Crystal & Symmetry & System & Method & E_strain [meV per atom] & Shear stress [GPa] \\
\hline
Ru-Cu-Al compound RuCuAl3 & I4mm, #107 & +4.5% shear strain between [110] and [001] & SevenNet-0 (machine-learned potential) & 3.342 & 1.745 \\